First-principles data

| formula | space group | system | functional | surface energy per unit area [J m-2] |
|---|---|---|---|---|
| Sc2InO | P63/mmc | (20-21) surface | r²SCAN | 1.2 |
| (311)-oriented cubic NbTiCaSrO₆ surface | F-43m, #216 | - | r²SCAN | 1.4 |
| (10-10)-oriented hexagonal Y166 surface | P6/mmm, #191 | - | r²SCAN | 0.9 |
| (11-3)-oriented monoclinic NbCoLaCaO₆ surface | Pc, #7 | - | r²SCAN | 1.2 |